Computed values

C2H6TeSBr4 [P-1] by r2SCAN+SOC => valence-band spin splitting Δv 0.00 meV, VB spin-splitting coefficient α 0.00 eV Å, spin splitting ΔCB 0.00 meV, CB spin-splitting coefficient α 0.00 eV Å